Simulation summary

crystal, system, functional, remark, initial-state contribution to the Ga 1s binding energy shift from the average over Ga atoms in the defect-free film [eV], initial-state Ga 1s core-level binding energy shift relative to the same atom in the defect-free structure [eV]
low-density amorphous InGaZnO4 (5.53 g/cm³), "Ga atom (bonded to 4 O; 3.36 Å from the defect) at an O vacancy (charge +2; the missing O was bonded to 1 In and 3 Zn; nearest metals Zn at 2.1 Å, In at 2.2 Å, Zn at 2.7 Å, Zn at 2.8 Å and Ga at 3.3 Å)", r2SCAN meta-GGA, "not checked against measurements; a learned potential made the glass; without the cell's charged background, about 0.2 eV higher per unit of positive charge; with the core hole its sign may differ", 0.14, -0.18
amorphous-phase Ga2O3, "Ga atom (bonded to 5 O; 3.26 Å from the defect) at an O vacancy holding one H (charge -1; as H on metal; the missing O was bonded to 3 Ga; nearest metals Ga at 1.7 Å, Ga at 1.9 Å, Ga at 2.3 Å, Ga at 3.4 Å and Ga at 3.6 Å)", r2SCAN meta-GGA, "not checked against measurements; a learned potential made the glass; metals trap two of the electrons, and in HSE06 such forms are almost never as stable as charge +1; without the cell's charged background, about 0.2 eV higher per unit of positive charge; with the core hole its sign may differ", 0.17, -0.13
a-InGaZnO (In:Ga:Zn = 1:1:2), "Ga atom (bonded to 4 O; 3.39 Å from the defect) at an O vacancy holding two H (charge 0; as two H on metals; the missing O was bonded to 2 In and 2 Zn; nearest metals Zn at 1.8 Å, In at 2.2 Å, In at 2.4 Å, Zn at 3.0 Å and Ga at 3.4 Å)", r2SCAN meta-GGA, not checked against measurements; a learned potential made the glass; with the core hole its sign may differ, -0.40, 0.06
amorphous gallium-zinc oxide (1:2 Ga:Zn), "Ga atom (bonded to 4 O; 3.24 Å from the defect) at an O vacancy holding one H (charge -1; as H on metal; the missing O was bonded to 2 Ga and 1 Zn; nearest metals Zn at 1.6 Å, Ga at 1.8 Å, Zn at 3.0 Å, Ga at 3.2 Å and Zn at 3.3 Å)", r2SCAN meta-GGA, "not checked against measurements; a learned potential made the glass; metals trap two of the electrons, and in HSE06 such forms are almost never as stable as charge +1; without the cell's charged background, about 0.2 eV higher per unit of positive charge; with the core hole its sign may differ", 0.06, -0.20
a-InGaZnO (In:Ga:Zn = 10:1:1), "Ga atom (bonded to 5 O; 3.50 Å from the defect) at interstitial H (charge +1; as a hydroxyl; nearest metals In at 2.5 Å, In at 2.6 Å, In at 2.7 Å, In at 2.9 Å and In at 3.1 Å)", r2SCAN meta-GGA, "not checked against measurements; a learned potential made the glass; includes a lasting rearrangement of the glass; without the cell's charged background, about 0.2 eV higher per unit of positive charge; with the core hole its sign may differ", -0.01, -0.03
a-InGaZnO (In:Ga:Zn = 1:2:1), "Ga atom (bonded to 5 O; 2.47 Å from the defect) at interstitial H (charge -1; as a hydroxyl; nearest metals Ga at 2.5 Å, Ga at 2.6 Å, Ga at 2.6 Å, Ga at 2.6 Å and In at 2.6 Å)", r2SCAN meta-GGA, "not checked against measurements; a learned potential made the glass; metals trap two of the electrons, and in HSE06 such forms are almost never as stable as charge +1; without the cell's charged background, about 0.2 eV higher per unit of positive charge; with the core hole its sign may differ", -0.23, -0.03
a-InGaZnO (In:Ga:Zn = 2:1:2), "Ga atom (neighbours O at 1.89, 1.95, 1.96 and 2.00 Å; H at 1.69 Å; nearest metal In at 2.96 Å; 1.69 Å from the defect) at an O vacancy holding two H (charge 0; as two H on metals; the missing O was bonded to 2 In, 1 Ga and 1 Zn; nearest metals Zn at 1.9 Å, In at 2.2 Å, Ga at 2.3 Å, In at 2.6 Å and Zn at 3.1 Å)", r2SCAN meta-GGA, not checked against measurements; a learned potential made the glass; includes a lasting rearrangement of the glass; with the core hole its sign may differ, 0.38, 0.53
amorphous In-Ga-Zn oxide (In:Ga:Zn = 4:2:3), "Ga atom (bonded to 4 O; 2.77 Å from the defect) at an O vacancy holding two H (charge +2; as one H on metal and a hydroxyl; the missing O was bonded to 3 In; nearest metals In at 2.0 Å, In at 2.2 Å, In at 2.2 Å, Ga at 3.0 Å and Zn at 3.1 Å)", r2SCAN meta-GGA, "not checked against measurements; a learned potential made the glass; without the cell's charged background, about 0.2 eV higher per unit of positive charge; with the core hole its sign may differ", -0.07, 0.46
amorphous indium-gallium oxide (1:2 In:Ga), "Ga atom (bonded to 4 O; 3.66 Å from the defect) at an O vacancy (charge 0; the missing O was bonded to 4 In; nearest metals In at 1.9 Å, In at 2.1 Å, In at 2.2 Å, Ga at 3.3 Å and In at 3.6 Å)", r2SCAN meta-GGA, not checked against measurements; a learned potential made the glass; with the core hole its sign may differ, -0.12, -0.04
amorphous Ga-Zn oxide (Ga:Zn = 2:1), "Ga atom (bonded to 4 O; to 5 O without the defect; 2.31 Å from the defect) at an O vacancy (charge 0; the missing O was bonded to 3 Ga; nearest metals Ga at 1.4 Å, Ga at 1.6 Å, Ga at 2.3 Å, Zn at 3.2 Å and Ga at 3.3 Å)", r2SCAN meta-GGA, not checked against measurements; a learned potential made the glass; with the core hole its sign may differ, 0.33, 0.35
amorphous In-Ga-Zn oxide (In:Ga:Zn = 1:3:2), "Ga atom (with a share of the trapped electrons; neighbours O at 1.85, 2.01 and 2.08 Å; nearest metal Zn at 2.57 Å; 1.59 Å from the defect) at an O vacancy holding one H (charge -1; as H on metal; the missing O was bonded to 1 In, 1 Ga and 1 Zn; nearest metals Zn at 1.5 Å, Ga at 1.6 Å, In at 2.4 Å, Ga at 3.1 Å and Zn at 3.3 Å)", r2SCAN meta-GGA, "not checked against measurements; a learned potential made the glass; the structure isn't a minimum in HSE06; metals trap two of the electrons, and in HSE06 such forms are almost never as stable as charge +1; without the cell's charged background, about 0.2 eV higher per unit of positive charge; with the core hole its sign may differ", 0.06, -0.13
amorphous indium-gallium oxide (1:5 In:Ga), "Ga atom (bonded to 4 O; 2.97 Å from the defect) at interstitial H (charge -1; as a hydroxyl; nearest metals Ga at 2.4 Å, Ga at 2.4 Å, In at 2.5 Å, In at 2.6 Å and Ga at 3.0 Å)", r2SCAN meta-GGA, "not checked against measurements; a learned potential made the glass; metals trap two of the electrons, and in HSE06 such forms are almost never as stable as charge +1; without the cell's charged background, about 0.2 eV higher per unit of positive charge; with the core hole its sign may differ", 0.12, 0.07
a-InGaZnO (In:Ga:Zn = 3:2:1), "Ga atom (bonded to 5 O; to 4 O without the defect; 3.54 Å from the defect) at an O vacancy (charge +2; the missing O was bonded to 2 In and 2 Ga; nearest metals In at 2.2 Å, Ga at 2.2 Å, Ga at 2.3 Å, In at 2.4 Å and In at 3.0 Å)", r2SCAN meta-GGA, "not checked against measurements; a learned potential made the glass; includes a lasting rearrangement of the glass; without the cell's charged background, about 0.2 eV higher per unit of positive charge; with the core hole its sign may differ", -0.10, -0.16
amorphous In-Ga oxide (In:Ga = 3:1), "Ga atom (bonded to 4 O; 3.66 Å from the defect) at interstitial H (charge -1; as a hydroxyl; nearest metals In at 2.6 Å, In at 2.6 Å, In at 3.2 Å, Ga at 3.2 Å and In at 3.3 Å)", r2SCAN meta-GGA, "not checked against measurements; a learned potential made the glass; it may ionize in a larger cell; metals trap two of the electrons, and in HSE06 such forms are almost never as stable as charge +1; without the cell's charged background, about 0.2 eV higher per unit of positive charge; with the core hole its sign may differ", -0.10, 0.01
amorphous In-Ga oxide (In:Ga = 2:1), "Ga atom (bonded to 4 O; 3.44 Å from the defect) at an O vacancy holding one H (charge -1; as H on metal; the missing O was bonded to 2 In and 1 Ga; nearest metals In at 1.4 Å, In at 1.9 Å, Ga at 2.2 Å, In at 3.4 Å and In at 3.4 Å)", r2SCAN meta-GGA, "not checked against measurements; a learned potential made the glass; metals trap two of the electrons, and in HSE06 such forms are almost never as stable as charge +1; without the cell's charged background, about 0.2 eV higher per unit of positive charge; with the core hole its sign may differ", -0.17, -0.01
a-InGaZnO (In:Ga:Zn = 1:3:6), "Ga atom (bonded to 5 O; 2.79 Å from the defect) at interstitial H (charge -1; as a hydroxyl; nearest metals Zn at 2.5 Å, Zn at 2.6 Å, Zn at 2.7 Å, Ga at 2.8 Å and Ga at 2.8 Å)", r2SCAN meta-GGA, "not checked against measurements; a learned potential made the glass; metals trap two of the electrons, and in HSE06 such forms are almost never as stable as charge +1; without the cell's charged background, about 0.2 eV higher per unit of positive charge; with the core hole its sign may differ", 0.11, 0.08